{"compound": "HfTa2WSi2", "space_group": "Fmm2", "system": "Al substituting for Si, substituted fraction x = 1/12", "method": "HSE", "substitution energy E_sub [eV]": 1.11}
{"compound": "ordered MoAs0.5P0.5", "space_group": "P-6m2", "system": "neutral P vacancy defect, 36-site supercell, all Δμ = 0 relative to the elemental phases", "method": "GGA-PBEsol", "energy of formation [eV]": 3.72}
{"compound": "Al", "system": "thin film exposing the (10-11) face, film thickness ~11 Å", "method": "WC", "electron work function [eV]": 3.91}
{"compound": "Hf2ZnC", "space_group": "R-3m", "system": "neutral C vacancy, 28-atom cell, from the pure elements", "method": "r²SCAN", "energy of formation [eV]": 3.27}